Rb₂Nb₃Cl₉ (C2/m, monoclinic) (at 300 K) was studied in r2SCAN+rVV10, where its wavenumber below which modes carry 50% of the heat in a polycrystal with 100 nm grains equals 22 cm^-1 and its wavenumber below which modes carry 90% of the heat in a polycrystal with 100 nm grains equals 78 cm^-1. SrZnSn (P6₃/mmc, hexagonal) was studied in r2SCAN meta-GGA, where its frequency-pressure slope of the highest phonon mode equals 5.8 cm-1/GPa, its mode Grüneisen parameter γ(ω_max) equals 1.21, its minimum mode Grüneisen parameter for frequencies at or above 50 cm-1 equals -1.6 and its B equals 41 GPa. Ca4SiN4 (P21/c) was studied in r2SCAN meta-GGA, where its rms vibrational amplitude of N in the a direction at 298 K equals 0.086 angstrom, its rms displacement of N along the b axis at 298 K equals 0.080 angstrom and its root-mean-square displacement of nitrogen along the c axis at 298 K equals 0.088 angstrom. In₂CrSbO₈ (Cmmm, orthorhombic) was studied in r2SCAN+U and HSE06, where its ε(0) equals 44. MgInAlTe₄ (I4̄, tetragonal) (at 600 K) was studied in r2SCAN+rVV10, where its κ_ph equals 1.6 W/m-K, its isotopically pure lattice thermal conductivity equals 1.6 W/m-K, its κ_ph with boundary scattering for 100 nm grains equals 1.2 W/m-K, its phononic thermal diffusivity equals 1.3 mm²/s, its C_V equals 1.22 MJ/(m³ K) and its anharmonic linewidth/frequency (heat-capacity-weighted, %) equals 2.6. Mn (manganese metal) (I4̄3m, cubic) was studied in r2SCAN meta-GGA, where its mean α_L (1000 K) equals 18.8 ppm/K. Within r2SCAN meta-GGA, Sr₂AlRuO₆ (Fm3̄m, cubic) (at 300 K) is found to have a size of cubic forces relative to harmonic forces in per cent for classical thermal motion of 15, a four-phonon scattering as a percentage of all scattering of heat-carrying phonons of 18 and a Wigner coherence term as a percentage of total κ_L of 8. CaFe2O4 (Cmcm) (at 600 K) was studied in r2SCAN+U, where its frequency ω at which the normalized cumulative κ_L reaches 50% equals 89 cm^-1 and its frequency ω at which the normalized cumulative κ_L reaches 90% equals 297 cm^-1. Electrons in frankdicksonite (barium difluoride) was studied in r2SCAN+SOC, where its maximum power factor per unit relaxation time (PF/τ) for Seebeck magnitudes ≥ 100 μV/K at 300 K equals 3.0 ×10¹⁰ W/(m K² s). Within r2SCAN+U and HSE06, LaFeTeO₆ (P3̄1c, trigonal) is found to have an ε_inf of 3.82, an ionic contribution to the dielectric constant of 11.7, an optical index n of 1.95, a refractive index anisotropy (Δn) of 0.127, a reflectivity below the band gap of 0.104 and an electronic polarizability of 14.2 Å³ per formula unit. Electrons in Ca₃UO₆ (tricalcium uranate) (R3̄, rhombohedral) was studied in r2SCAN+SOC (remark: The electrons are so heavy that they may hop rather than move in bands, which the calculation assumes), where its Seebeck coefficient at 600 K and a carrier concentration of 1e+18 cm⁻³ equals -813 μV K⁻¹, its Seebeck coefficient at 600 K and a carrier concentration of 1e+19 cm⁻³ equals -614 μV K⁻¹, its Seebeck coefficient at 600 K and a carrier concentration of 1e+20 cm⁻³ equals -415 μV K⁻¹ and its Seebeck coefficient at 600 K and a carrier concentration of 1e+21 cm⁻³ equals -211 μV K⁻¹. Within r2SCAN meta-GGA, Y₂WO₆ (yttrium oxytungstate) (P2₁2₁2₁, orthorhombic) is found to have a phonon free energy at 50 K of 67 meV per atom, a phonon free energy at 100 K of 65 meV per atom, a phonon free energy at 200 K of 56 meV per atom, a phonon free energy at 298 K of 39 meV per atom, a phonon free energy at 600 K of -48 meV per atom and a phonon free energy at 1000 K of -219 meV per atom.